Computed values

Formula  System  Functional  Remark  Ratio of the out-of-plane polarization in the middle of the film to that of the bulk [%]
short-circuited TiN(111)/Pca2_1-Hf0.5Zr0.5O2(001)/TiN(111) heterostructure with each electrode terminated by its Ti plane  8 cation planes thick, ordered alloy, rock-salt TiN strained to fit the film, single domain, polarization counted from cubic fluorite, with Sn in place of all the outermost cations at its top interface, polarized toward the top interface  r2SCAN+rVV10  not checked against measurements; an interface reacted  111